First-principles data

Ca2AuBi (space group #225), (1 1 0)-oriented surface, t_film = 7.9 Å; PET-MAD-S 1.6 (machine-learned potential); surface energy per unit area 0.58 J m-2